TASK predicts that near-interface In_Al in an a-Al2O3/a-InGa3Zn2O8 stack (d = 0.0 Å from interface 2 into a-InGa3Zn2O8, local coordination 4 × O) (remark: one site in one model; a metastable level in HSE06; the glass itself may hold the carrier; the same calculation in HSE06 missed its lab check) has a transition level above valence band of amorphous InGa3Zn2O8 (+1/0) of 0.16 eV.
TASK predicts that near-interface Mg_Ga in an a-HfO2/a-InGa3Zn2O8 stack (d = 0.5 Å from interface 2 into a-InGa3Zn2O8, local coordination 4 × O) (remark: one site in one model; a metastable level in HSE06; involves a charge at which the stack's own anions bond to each other; the same calculation in HSE06 missed its lab check) has a transition level above valence band of amorphous InGa3Zn2O8 (+1/0) of 0.63 eV.